orthorhombic Y5ScRh6 in Cmmm by r2SCAN => states at the Fermi level per eV per atom of its element (Y 4d) 0.27, states at the Fermi level per eV per atom of its element (Sc 3d) 0.29, states at the Fermi level per eV per atom of its element (Rh 4d) 0.38